Compound	Symmetry	Functional	Result
CoFe₃W₂	P6₃/mmc	r²SCAN + spin-orbit coupling	magnetocrystalline anisotropy constant -7.64 MJ/m³; E_MAE -0.91 meV per magnetic atom
Cr₂Te₃	P3̄1c	r²SCAN + spin-orbit coupling	magnetocrystalline anisotropy constant 1.20 MJ/m³; E_MAE 0.48 meV per magnetic atom; magnetocrystalline anisotropy field μ₀H_A 5.5 T; magnetic hardness parameter 2.24; BH_max limit 60 kJ/m³
Ta₂GdK₂RbO₈	P3̄m1	r²SCAN + spin-orbit coupling	magnetocrystalline anisotropy constant -0.091 MJ/m³; E_MAE -0.14 meV per magnetic atom
CuPt₈Ni₂	C2/m	r²SCAN + spin-orbit coupling	magnetocrystalline anisotropy constant 1.84 MJ/m³; E_MAE 0.90 meV per magnetic atom; magnetocrystalline anisotropy field μ₀H_A 17 T; magnetic hardness parameter 5.48; BH_max limit 15 kJ/m³
Fe₂ScBP	I4mm	r²SCAN + spin-orbit coupling	magnetocrystalline anisotropy constant -0.26 MJ/m³; E_MAE -0.050 meV per magnetic atom
TiMnCuS₄	Imma	r²SCAN + spin-orbit coupling	magnetocrystalline anisotropy constant 0.036 MJ/m³; E_MAE 0.028 meV per magnetic atom; magnetocrystalline anisotropy field μ₀H_A 0.24 T; magnetic hardness parameter 0.57; BH_max limit 28 kJ/m³
MnCs₂I₂Br₄	I4/mmm	r²SCAN + spin-orbit coupling	magnetocrystalline anisotropy constant 1.14 MJ/m³; E_MAE 2.3 meV per magnetic atom
Ni5Rh5Pt2	C2/m	r²SCAN + spin-orbit coupling	magnetocrystalline anisotropy constant 1.46 MJ/m³; E_MAE 0.14 meV per magnetic atom; magnetocrystalline anisotropy field μ₀H_A 5.0 T; magnetic hardness parameter 1.84; BH_max limit 108 kJ/m³
CrRb₂Br₂Cl₂	Cmce	r²SCAN + spin-orbit coupling	magnetocrystalline anisotropy constant 0.0001 MJ/m³; E_MAE 0.0001 meV per magnetic atom
SnVSbO6	P-31c	r²SCAN + spin-orbit coupling	magnetocrystalline anisotropy constant -0.12 MJ/m³; E_MAE -0.075 meV per magnetic atom
Nb2MnPd	P4/mmm	r²SCAN + spin-orbit coupling	magnetocrystalline anisotropy constant -0.51 MJ/m³; E_MAE -0.21 meV per magnetic atom
Rh₄CrMo	Amm2	r²SCAN + spin-orbit coupling	magnetocrystalline anisotropy constant 0.39 MJ/m³; E_MAE 0.20 meV per magnetic atom